MS1 gives TaFeAs (space group P$\bar{6}$2m, No. 189) (remark: doubtful: it relaxed to a cell whose proportions differ from the given one's by over 8%) an atomic volume of 14.1 Å3/atom.